Compound	Space group	System	Method	Result
tetragonal Cu2 Ni1 W1	I4/mmm	-	r²SCAN	formation energy 0.36 eV/atom
cubic In1 Mg1 Pd1 Ru1	F-43m	-1.6% (111) biaxial strain	HSE06	lowest optical phonon at the zone centre (negative if imaginary) 164.9 cm⁻¹